Formula, Space group, Functional, Result
tetragonal Ti-Co-Rh compound Ti₃Co₂Rh, "P4/mmm, tetragonal", r²SCAN, ⟨V_Bader⟩(Ti) 9.8 Å^3; ⟨V_Bader⟩(Co) 16.8 Å^3; ⟨V_Bader⟩(Rh) 20.0 Å^3
monoclinic C₁₀H₁₀Cl₂, "P2₁, monoclinic", r2SCAN+rVV10, ⟨V_Bader⟩(C) 9.5 Å^3; ⟨V_Bader⟩(H) 6.2 Å^3; ⟨V_Bader⟩(Cl) 29.7 Å^3
monoclinic InUCl₄ (indium uranium chloride), "C2/c, monoclinic", r2SCAN+U, ⟨V_Bader⟩(In) 36.3 Å^3; ⟨V_Bader⟩(U) 22.0 Å^3; ⟨V_Bader⟩(Cl) 34.2 Å^3
double antiperovskite Na₆OSI₂, -, r²SCAN, ⟨V_Bader⟩(Na) 10.2 Å^3; ⟨V_Bader⟩(O) 23.8 Å^3; ⟨V_Bader⟩(S) 40.5 Å^3; ⟨V_Bader⟩(I) 58.8 Å^3
tetragonal Ac₂Sc₂Ge₂C, "I4/mmm, tetragonal", r²SCAN, ⟨V_Bader⟩(Ac) 29.1 Å^3; ⟨V_Bader⟩(Sc) 11.2 Å^3; ⟨V_Bader⟩(Ge) 37.2 Å^3; ⟨V_Bader⟩(C) 17.5 Å^3
C12H12N2O2, P21/c, r2SCAN+rVV10, ⟨V_Bader⟩(C) 9.3 Å^3; ⟨V_Bader⟩(H) 5.2 Å^3; ⟨V_Bader⟩(O) 16.2 Å^3; ⟨V_Bader⟩(N) 15.0 Å^3
monoclinic Mg-Ag-Al compound MgAgAl₃, "P2₁/m, monoclinic", r²SCAN, ⟨V_Bader⟩(Mg) 6.9 Å^3; ⟨V_Bader⟩(Ag) 29.7 Å^3; ⟨V_Bader⟩(Al) 17.7 Å^3
monoclinic RbO₃ (rubidium oxide), "P2₁/c, monoclinic", r²SCAN, ⟨V_Bader⟩(Rb) 26.1 Å^3; ⟨V_Bader⟩(O) 14.8 Å^3